Calculated properties

When the reaction Si-C + HCl → Si-Cl + H-C of one molecule with one Si-C bond in hydrogen-free a-SiOC containing 9 at.% carbon (Si42C10O64 cell) (for the bond that gave the lowest TS in the search) is calculated with r2SCAN+rVV10 (remark: barely checked against measurements; the glass is a bond-switching model; probably about 0.2 eV too low, to judge by coupled cluster on molecules), the ΔE‡ relative to the molecule's lowest minimum beside the bond is 1.45 eV. When the recoil ejection of O from the surface of initially bare TiN(100), then modified (N replaced by 2 O: 2.8 per nm²) (kick along the outward normal to the O atom, which has 1 O-Ti bond to the surface and is outermost, 0.71 nm² cell at 0 K) is calculated with r2SCAN+rVV10 on r2SCAN geometries (remark: not checked against measurements), the neutral O removal energy at frozen geometry is 7.49 eV. We ran PBEsol on r2SCAN geometries on osmium in an interstitial position in IrO2 (iridium oxide) (P42/mnm) (remark: not checked against measurements; it pushes an atom of Ir off its site) and found that its E_sol(Os) vs. bulk Os is 5.83 eV. We ran harmonic transition-state theory on RPBE//rev-vdW-DF2 on Al(N(CH3)2)Cl(ads) → AlCl(ads) + N(CH3)2(ads) on D0₂₃ ZrAl3(110) (Al-terminated) and found that its log10(kf/s⁻¹) at 200 °C is 5.4, its log10(kf/s⁻¹) at 300 °C is 6.9, its log10(kf/s⁻¹) at 400 °C is 7.9 and its log10(k_rev/s⁻¹) at 300 °C, per site at unit coverages is 7.0. When gaseous Ru(CO)4(NCMe) (name: (acetonitrile)tetracarbonylruthenium) is calculated with binary-encounter-Bethe (BEB) theory on G0W0 levels//ωB97X-D3(BJ) (remark: not checked against measurements), the electron-impact total ionization cross section (TICS) at 50 eV is 23.1 Å², the electron-impact total ionization cross section (TICS) at 70 eV is 25.1 Å², the electron-impact total ionization cross section (TICS) at 100 eV is 25.1 Å², the electron-impact total ionization cross section (TICS) at 200 eV is 20.9 Å², the electron-impact total ionization cross section (TICS) at 500 eV is 12.8 Å² and the electron-impact total ionization cross section (TICS) at 1000 eV is 7.87 Å². When a sulfur–hydrogen defect pair (S_P–H_i) in InP (indium phosphide) (charge 0, C3v symmetry, atom: the defect's S, with 3 In as neighbours) is calculated with DFT-r2SCAN (remark: the structure may be metastable in r2SCAN), the highest single-atom vibrational wavenumber with all other atoms frozen is 250 cm⁻¹, the ν̃_E (intermediate-stiffness axis, all other atoms fixed) is 249 cm⁻¹ and the Einstein wavenumber along the softest principal axis (all other atoms fixed) is 177 cm⁻¹. When a germanium–vacancy defect pair (Ge_Y–V_O) in bixbyite yttria (charge -2, spin 1/2, on the Y site with 6 O at a mean 2.28 Å, about C1 symmetry, nucleus: O with 4 Y at 2.27 to 2.36 Å, 3.7 Å from the atom with the most spin) is calculated with DFT-HSE06, the principal component of A(¹⁷O) with the smallest absolute value is -5.43 MHz, the ¹⁷O A-tensor eigenvalue of intermediate magnitude is -5.58 MHz, the ¹⁷O HFC principal value Aii (greatest in magnitude) is -13.5 MHz and the core spin-polarisation contribution to A_iso(¹⁷O) is 1.89 MHz. We ran PBE0-D3(BJ) on r2SCAN+rVV10 geometries on the reaction In-O + H2S → In-SH + H-O of one molecule with one In-O bond in vitreous InGaZnO4 (at one 2.23 Å bond picked for a low transition state, with the attacked In bonded to 6 O, and the leaving O to 1 Ga, 2 Zn and 1 In at angles of 95°, 123° and 126° to the bond) (remark: a learned potential made the glass) and found that its calculated gamma-point energy gap of the simulation cell before exposure to the molecule is 3.42 eV. We ran HSE06 ΔSCF on r2SCAN+rVV10 geometries on a W atom (bonded to 6 C) of intact adsorbed W(CO)6 on clean (-111)-oriented monoclinic ZrO2 surface (areal coverage of 0.75 per square nanometer) (remark: its lab check passed, but had no case like this; its calibration, in a metal, may not carry over; less sure for a transition metal in a compound) and found that its EB(W 4f7/2) (adsorbate-free surface E_vac = 0, calibrated to one experimental line) is 36.17 eV. We ran RPBE//rev-vdW-DF2 on the reaction Rh(MeCp)(chd)(g) + 3/2 O3(g) → Rh(s) + cyclo[C(CH2)CHCHCHCH](g) + C6H6(g) + 3/2 O2(g) + 3/2 H2O(g) (chd: 1,3-cyclohexadiene) (remark: this method missed its lab check, putting depositions too far uphill) and found that its reaction energy without zero-point or thermal corrections is -4.92 eV, its Gibbs free energy of reaction at 200 °C and 1 bar partial pressure of each gas is -6.85 eV, its Gibbs free energy of reaction at 300 °C and 1 bar partial pressure of each gas is -7.23 eV and its Gibbs free energy of reaction at 400 °C and 1 bar partial pressure of each gas is -7.61 eV. When the gas-phase dissociation CrO2H(NMe2)⁺ (rearranged) → CrO2H + NMe2⁺ (rearranged) is calculated with ωB97M-V//ωB97X-D3(BJ) (remark: not checked against measurements; unsure, as CCSD(T) disagrees; the double hybrid and the other functionals disagree; spin-contaminated), the reaction energy for dissociation at 0 K is 2.25 eV. When near-interface Ge dangling bond (back bonds: 2 Ge, 1 O) in HfO2 on Ge(001) (0.4 Å into the Ge from interface 2, the lower (001) face of Ge against HfO2, total charge 0, reaction: among the atoms of Ge-H + HF, a step that breaks Ge-H, O-Hf, Hf-O, O-H and Hf-F and forms Ge-F, Hf-O and H-H) is calculated with r2SCAN+rVV10 (remark: one path at one site in one model; an end point may not be fully relaxed; may include a change elsewhere in the stack; the path dips below its start; not checked against measurements), the initial state (IS) energy with the noninteracting neutral passivated defect and HF gas molecule as the reference is -1.36 eV. When the reaction CH4* → CH3* + H* on Si-terminated PtSi(011) (axes b < a < c) precovered with 3.8 CH3 per nm² (1.58 nm² cell) is calculated with r2SCAN+rVV10//rev-vdW-DF2 (remark: not checked against measurements), the reaction energy relative to isolated adsorbed species, without coadsorbate interactions is -1.23 eV. We ran HISS on a gallium–vacancy defect pair (Ga_Al–V_N) in AlN (aluminum nitride) (net magnetization 1 μB (q = 0), 0 μB (q = -1), metastable geometry for q = 0) (remark: this method missed its lab check) and found that its (1-/0) level relative to the valence band maximum is 5.08 eV and its (1-/0) level's depth below the conduction band minimum is 1.53 eV. When a pair of substitutional manganese atoms on the Cu sublattice of CuAl2 (copper dialuminide) (I4/mcm) (θ-phase, 96 lattice sites per supercell, pair distance 2.33 Å on sites nominally 2.40 Å apart, sharing 4 host neighbours, AFM-coupled moments) is calculated with DFT-r2SCAN (remark: not checked against measurements; the functionals find different magnetic states), the energy cost of switching to parallel (ferromagnetic) alignment of the moments is 0.024 eV. When the etch step (*Ge)SiH(OH)2 + HF(g) → *GeH + SiHF(OH)2(g) (HF breaking the last Si-Ge back bond) on H-covered Ge(111) with one adatom bound to each topmost Ge (in-plane cell area of 1.25 nm²) is calculated with transition-state theory on rev-vdW-DF2//r2SCAN+rVV10 (remark: r2SCAN+rVV10 missed its lab check on barriers), the log10 reaction rate (s⁻¹ per free site, from gas, 1 Torr, 25 °C) is -11.9, the log10 reaction rate (s⁻¹ per free site, from gas, 1 Torr, 250 °C) is -5.7, the log10 reaction rate (s⁻¹ per free site, from gas, 1 Torr, 600 °C) is -2.3, the common logarithm of the rate coefficient in s⁻¹ for crossing the barrier from the adsorbed state at 25 °C is -8.3, the common logarithm of the rate coefficient in s⁻¹ for crossing the barrier from the adsorbed state at 250 °C is 0.7 and the common logarithm of the rate coefficient in s⁻¹ for crossing the barrier from the adsorbed state at 600 °C is 5.5.